Computed values

Compound & System & Theory & Remark & Electron collisional ionisation rate coefficient in a Maxwellian plasma with kT_e = 2 eV [m³/s] & Electron collisional ionisation rate coefficient in a Maxwellian plasma with kT_e = 3 eV [m³/s] & Electron collisional ionisation rate coefficient in a Maxwellian plasma with kT_e = 5 eV [m³/s] & Electron collisional ionisation rate coefficient in a Maxwellian plasma with kT_e = 10 eV [m³/s] \\
\hline
gaseous PbMe2 & name: dimethyllead & binary-encounter-Bethe (BEB) theory on G0W0 levels//ωB97X-D3(BJ) & not checked against measurements; too low, as an outer core shell is left out & 8.1e-16 & 4.8e-15 & 2.4e-14 & 1e-13 \\